{"formula": "incorporated water (one molecule, as H2O or two hydroxyls) in low-density InGaZnO4 glass (ρ = 5.24 g·cm⁻³)", "case": "at a site beside a void where it rests at charge 0 as two hydroxyls, with O bonded to Ga at 1.89 Å, In at 2.20 Å, and O bonded to Zn at 2.11 Å, Zn at 2.12 Å, In at 2.28 Å, Fermi level at the conduction band minimum, against water vapour", "xc": "DFT-r2SCAN", "remark": "a learned potential made the glass; not checked against measurements, and a related check on crystals missed; without dispersion; one site in one model; includes a lasting rearrangement of the glass", "defect formation energy E^f[X^q] for q = 0 [eV]": -1.53}
{"formula": "Al(N(CH3)3) adsorbed on Cu(111)", "xc": "r2SCAN+rVV10//rev-vdW-DF2", "remark": "the same calculation in rev-vdW-DF2 missed its lab check", "formation energy w.r.t. Al(s) + CH4(g) + NH3(g) + H2(g) [eV]": 1.80}